Crystal & Symmetry & System & Functional & Result & lab value \\
\hline
Fe2O3 & R-3c & +1.5% biaxial strain in the (10-10) plane & PBE & near-Fermi-level density of states (DOS, window half-width ≈ 0.2 eV) 0.687 states/eV per atom; electron spin polarization in an energy window around E$_{F}$ -97.76 %; largest atomic spin magnetic moment 0.867 μ_B & unstrained Fe2O3 (α, corundum, R-3c): ordered moment 5 μB (for Fe, approximate, neutron diffraction) \\
orthorhombic Ta$_{3}$Zn & Pmm2, No. 25 & - & LDA (VWN) & near-Fermi-level density of states (DOS, window half-width ≈ 0.2 eV) 0.909 states/eV per atom; mean carrier speed at the Fermi energy 2.999 10⁵ m/s & - \\
rhombohedral Zr$_{3}$NbC$_{4}$ & R$\bar{3}$m, No. 166 & (0001) in-plane biaxial strain of -2% & PBEsol & near-Fermi-level density of states (DOS, window half-width ≈ 0.2 eV) 0.268 states/eV per atom; energy relative to the unstrained structure 17.23 meV/atom; average in-plane stress (tensile positive) -11.38 GPa & - \\
B2 AlRu & Pm$\bar{3}$m, No. 221 & - & TPSS & near-Fermi-level density of states (DOS, window half-width ≈ 0.2 eV) 0.797 states/eV per atom; mean carrier speed at the Fermi energy 5.524 10⁵ m/s & - \\
Y3Ti3Al2C2 & P4mm & +1.5% biaxial strain in the (100) plane & r²SCAN & near-Fermi-level density of states (DOS, window half-width ≈ 0.2 eV) 0.683 states/eV per atom & - \\
monoclinic Pd$_{2}$MnNiO$_{4}$ & C2/m, No. 12 & - & PBEsol & near-Fermi-level density of states (DOS, window half-width ≈ 0.2 eV) 0.506 states/eV per atom; electron spin polarization in an energy window around E$_{F}$ -9.93 %; largest atomic spin magnetic moment 2.483 μ_B & - \\
orthorhombic SbB$_{3}$N$_{4}$ & Pmm2, No. 25 & - & PBE+rVV10L & near-Fermi-level density of states (DOS, window half-width ≈ 0.2 eV) 0.240 states/eV per atom & - \\
orthorhombic Ta$_{3}$CN$_{2}$ & Amm2, No. 38 & - & RPBE & near-Fermi-level density of states (DOS, window half-width ≈ 0.2 eV) 0.217 states/eV per atom & - \\
monoclinic Pd$_{3}$Ir$_{2}$NiSi$_{3}$ & Pm, No. 6 & - & LDA & near-Fermi-level density of states (DOS, window half-width ≈ 0.2 eV) 0.503 states/eV per atom & - \\
orthorhombic Hf$_{4}$ZrCN$_{4}$ & Imm2, No. 44 & -2.4% (001) biaxial strain, out-of-plane dimension fixed & PBEsol & near-Fermi-level density of states (DOS, window half-width ≈ 0.2 eV) 0.266 states/eV per atom; energy relative to the unstrained structure 30.43 meV/atom; average in-plane stress (tensile positive) -18.25 GPa & - \\
trigonal Si$_{3}$C$_{2}$Ge & P3m1, No. 156 & - & WC & near-Fermi-level density of states (DOS, window half-width ≈ 0.2 eV) 0.255 states/eV per atom & - \\
tetragonal Mn$_{2}$PdZn & P4/mmm, No. 123 & using the Mn$_{2}$AuZn cell parameters & revTPSS & near-Fermi-level density of states (DOS, window half-width ≈ 0.2 eV) 0.539 states/eV per atom; mean carrier speed at the Fermi energy 5.617 10⁵ m/s; electron spin polarization in an energy window around E$_{F}$ -35.87 %; largest atomic spin magnetic moment 3.816 μ_B & - \\